Within r2SCAN+rVV10//rev-vdW-DF2, MoOI3* → MoOI2* + I* on Mo(110) precovered with 14.3 Si/nm² (slab area 1.12 × 10⁻¹⁴ cm² per cell) (remark: the same calculation in rev-vdW-DF2 missed its lab check on clean surfaces' barriers) is found to have an intrinsic activation energy of the surface step, from the adsorbed reactant of 0.51 eV and a difference in gas-referenced transition-state energy between the covered and clean surfaces (covered − clean) of 4.26 eV.
the reaction AlBr2* → AlBr* + Br* on Al-terminated γ-TiAl(110) was studied in rev-vdW-DF2 (remark: this method missed its lab check), where its intrinsic activation energy of the surface step, from the adsorbed reactant equals 0.29 eV.
PCH3* → CH3* + P* on the Al-terminated θ-CuAl2(001) surface was studied in optB88-vdW//rev-vdW-DF2 (remark: the same calculation in rev-vdW-DF2 missed its lab check), where its intrinsic activation energy of the surface step, from the adsorbed reactant equals 1.15 eV.
cyclo[CH(SiCl3)CHCHCHCH](ads) → C5H5(ads) + SiCl3(ads) over Si-terminated NiSi2 (111) was studied in r2SCAN+rVV10//rev-vdW-DF2 (remark: the same calculation in rev-vdW-DF2 missed its lab check), where its intrinsic activation energy of the surface step, from the adsorbed reactant equals 1.58 eV and its TS energy vs. gas-phase reactant equals -0.07 eV.
CH3NH* → CH3* + NH* on Ru(10-11) was studied in r2SCAN+rVV10//rev-vdW-DF2 (remark: the same calculation in rev-vdW-DF2 missed its lab check), where its intrinsic activation energy of the surface step, from the adsorbed reactant equals 1.25 eV.
Within r2SCAN+rVV10//rev-vdW-DF2, Ir(CH2CHCH2)* dissociation into Ir* and CH2CHCH2* on Si-terminated IrSi(011) (b < a < c setting) (remark: the same calculation in rev-vdW-DF2 missed its lab check; the surface itself rearranges; the barrier may be far too high, as the path may not begin at the reactant's lowest pose) is found to have an intrinsic activation energy of the surface step, from the adsorbed reactant of 1.80 eV.
the elementary step C2H6* → 2CH3* on the Ir(211) surface was studied in rev-vdW-DF2 (remark: this method missed its lab check), where its intrinsic activation energy of the surface step, from the adsorbed reactant equals 1.40 eV and its TS energy vs. gas-phase reactant equals 1.01 eV.
Within RPBE//rev-vdW-DF2, the reaction chd* → cyclo[CH2CHCHCHCHCH]* + H* on Si-terminated hexagonal MoSi2(10-11) (chd: 1,3-cyclohexadiene) is found to have an intrinsic activation energy of the surface step, from the adsorbed reactant of 1.35 eV and a TS energy vs. gas-phase reactant of 0.94 eV.
the reaction Al(Me-amd)* → Al* + Me-amd* on Al/Co-terminated CoAl(110) (Me-amd: N,N'-dimethylacetamidinate) was studied in r2SCAN+rVV10//rev-vdW-DF2 (remark: the same calculation in rev-vdW-DF2 missed its lab check; a much lower path may exist; DFT didn't follow the whole path; the slab's lower magnetic state isn't used), where its intrinsic activation energy of the surface step, from the adsorbed reactant equals 1.53 eV.
the reaction AlH(iPr-amd)* → Al(iPr-amd)* + H* on Al/Ni-terminated NiAl(110) (iPr-amd: N,N'-diisopropylacetamidinate) was studied in rev-vdW-DF2 (remark: this method missed its lab check), where its intrinsic activation energy of the surface step, from the adsorbed reactant equals 0.11 eV.
surface decomposition of CNH2* to CNH* + H* on the Al termination of Al3Ta(110) was studied in optB88-vdW//rev-vdW-DF2 (remark: the same calculation in rev-vdW-DF2 missed its lab check), where its intrinsic activation energy of the surface step, from the adsorbed reactant equals 1.23 eV.
the reaction Al(CH3)* → Al* + CH3* on Cu(111) was studied in rev-vdW-DF2 (remark: this method missed its lab check), where its intrinsic activation energy of the surface step, from the adsorbed reactant equals 1.47 eV.
HCHO* dissociation to HCO* + H* at the (110) surface of tungsten was studied in optB88-vdW//rev-vdW-DF2 (remark: the same calculation in rev-vdW-DF2 missed its lab check), where its intrinsic activation energy of the surface step, from the adsorbed reactant equals 0.37 eV and its TS energy vs. gas-phase reactant equals -2.01 eV.
Within r2SCAN+rVV10//rev-vdW-DF2, the reaction Sc(cyclo[CCHCHCHCH])(Me-amd)(Cp)* → Sc(Me-amd)(Cp)* + cyclo[CCHCHCHCH]* on Al/Sc-terminated Al3Sc(111) (Me-amd: N,N'-dimethylacetamidinate) (remark: the same calculation in rev-vdW-DF2 missed its lab check) is found to have an intrinsic activation energy of the surface step, from the adsorbed reactant of 0.52 eV.
Within rev-vdW-DF2, HCOOH* → HCO* + OH* on Rh(111) precovered with 6.0 Cl atoms/nm² (slab area 1.01 × 10⁻¹⁴ cm² per cell) (remark: this method missed its lab check on clean surfaces' barriers; the barrier may be too high, as the path starts above the reactants' lowest state) is found to have an intrinsic activation energy of the surface step, from the adsorbed reactant of 1.14 eV, a reverse reaction barrier with respect to separately adsorbed products of 0.59 eV, a TS energy vs. gas-phase reactant of 0.45 eV and a difference in gas-referenced transition-state energy between the covered and clean surfaces (covered − clean) of 0.66 eV.
the surface reaction cyclo[CH(SiI2)CHCHCHCH](ads) → cyclo[CH(SiI)CHCHCHCH](ads) + I(ads) on MnP-type RhSi(011) (Si termination, b < a < c setting) was studied in RPBE//rev-vdW-DF2 (remark: the top lies below the separated reactants or products), where its intrinsic activation energy of the surface step, from the adsorbed reactant equals 0.06 eV.